We ran HSE06 on r2SCAN+rVV10 geometries on Pca2₁ ZrO$_{2}$:N (3.12% anion-site substitution, 1.56% of O sites vacant for charge compensation) (0% biaxially strained (111) film, modeled with a cell of Zr$_{32}$O$_{61}$N$_{2}$) (remark: not checked against measurements) and found that its calculated VBM–CBM gap (counting any defect levels) is 4.6 eV.

We ran DFT-LDA on layered hexagonal phase of ZnO with a magnesium cation fraction of 16.7%, constrained to stay flat (lattice-matched in plane to wurtzite (0001), biaxially strained by -1%, one SQS supercell (Zn$_{40}$Mg$_{8}$O$_{48}$)) (remark: the same calculation in HSE06 missed its lab check) and found that its calculated VBM–CBM gap (counting any defect levels) is 1.5 eV.

When Pca2₁ ZrO$_{2}$ with 6.25% Ce on the cation sites (-3% biaxial strain relative to the polar phase's (111) plane, lowest-energy orientation for this phase, one Zr$_{30}$Ce$_{2}$O$_{64}$ SQS cell) is calculated with HSE06 on r2SCAN+rVV10 geometries (remark: not checked against measurements), the calculated VBM–CBM gap (counting any defect levels) is 4.1 eV.

We ran HSE06 on r2SCAN+rVV10 geometries on anatase TiO2 with 4 Al for Ti and 4 Sb for Ti in 8 formula units (lowest arrangement found, stress-free, space group P2/c) (remark: not checked against measurements) and found that its calculated VBM–CBM gap is 4.6 eV.

We ran HSE06 on r2SCAN+rVV10 geometries on defect pyrochlore RbTaO$_{3}$ (stress-free, space group Fd-3m) (remark: not checked against measurements; the defect-pyrochlore cell's phonons weren't tested) and found that its calculated VBM–CBM gap is 4.8 eV.

When Nd-doped monoclinic HfO$_{2}$ (P21/c) with Nd on 18.8% of cation sites and charge-compensating vacancies on 4.69% of O sites (stress-free, Hf$_{26}$Nd$_{6}$O$_{61}$ SQS supercell, one configuration) is calculated with DFT (PBEsol) (remark: not checked against measurements; 4f levels left out), the calculated VBM–CBM gap (counting any defect levels) is 4.0 eV.

We ran HSE06 on r2SCAN+rVV10 geometries on O-deficient orthorhombic Pca2_1 HfO$_{2}$ with uncompensated vacancies on 3.12% of the O sites ((001) film at 0% biaxial strain, Hf32O62 cell, uniform polarization reversal with oxygen crossing the cation planes, through Pbcm) and found that its calculated VBM–CBM gap (at the transition state) is 2.7 eV.

We ran HSE06 on r2SCAN+rVV10 geometries on Pca2₁ ZrO$_{2}$ with 3.12% Ca on cation sites, compensated by vacancies on 1.56% of O sites ((111) film, +3% biaxial strain, one Zr$_{31}$CaO$_{63}$ SQS) (remark: not checked against measurements) and found that its calculated VBM–CBM gap (counting any defect levels) is 5.1 eV.

We ran HSE06 on r2SCAN+rVV10 geometries on monolayer GeSe in the SnS structure (armchair-direction strain of +4%, laterally clamped, geometry optimization from a polar state) (remark: not checked against measurements) and found that its calculated VBM–CBM gap is 2.2 eV.

We ran r2SCAN meta-GGA on O-deficient orthorhombic Pca2_1 Hf$_{0.5}$Zr$_{0.5}$O$_{2}$ with uncompensated vacancies on 1.56% of the O sites (stress-free, Hf$_{16}$Zr$_{16}$O$_{63}$ SQS supercell, one configuration) (remark: not checked against measurements) and found that its calculated VBM–CBM gap (counting any defect levels) is 1.8 eV.

We ran HSE06 on r2SCAN+rVV10 geometries on tetragonal (P42/nmc) Hf0.5Zr0.5O2 (clamped to the polar phase's (001) plane at +1% biaxial strain, in its own lowest orientation, one quasi-random Hf16Zr16O64 cell) (remark: not checked against measurements) and found that its calculated VBM–CBM gap is 6.0 eV.

When BaTiO$_{3}$ perovskite with 2 Y on Ba sites and 1 barium vacancy per 8 f.u. (lowest-energy configuration found, relaxed to zero stress, space group P4mm) is calculated with DD-PBE0 on r2SCAN+rVV10 geometries (remark: not checked against measurements; functionals give different forms of the perovskite cell), the calculated VBM–CBM gap is 3.6 eV.

When Pca2₁ Hf$_{0.5}$Zr$_{0.5}$O$_{2}$ with 18.8% Sc on cation sites, compensated by vacancies on 4.69% of O sites (stress-free, Hf$_{13}$Zr$_{13}$Sc$_{6}$O$_{61}$ SQS supercell, one configuration) is calculated with HSE06 hybrid DFT (remark: not checked against measurements; the polar phase is strongly distorted; a more distorted form of the stress-free polar phase is lower), the calculated VBM–CBM gap (counting any defect levels) is 5.4 eV.

When Si-doped t-Hf$_{0.5}$Zr$_{0.5}$O$_{2}$ (P42/nmc, 6.25% Si on cation sites) (0% biaxial strain relative to the polar phase's (111) plane, lowest-energy orientation for this phase, one Hf$_{15}$Zr$_{15}$Si$_{2}$O$_{64}$ SQS cell) is calculated with HSE06 on r2SCAN+rVV10 geometries (remark: not checked against measurements; the tetragonal cell is distorted, and is tetragonal only on average), the calculated VBM–CBM gap (counting any defect levels) is 5.7 eV.

We ran HSE06 on r2SCAN+rVV10 geometries on wz-AlN with a cation-site Sc concentration of 41.7% ((0001) thin film, in-plane biaxial strain +1%, one Al$_{28}$Sc$_{20}$N$_{48}$ quasirandom supercell, homogeneous ferroelectric switching along the path through the planar h-BN-like configuration) and found that its calculated VBM–CBM gap (at the transition state) is 2.3 eV.

We ran DD-PBE0 on r2SCAN+rVV10 geometries on perovskite-phase SrTiO$_{3}$ ((111) epilayer with -1% biaxial strain, sp. gr. C2/c) (remark: not checked against measurements; its symmetry isn't settled) and found that its calculated VBM–CBM gap is 3.4 eV.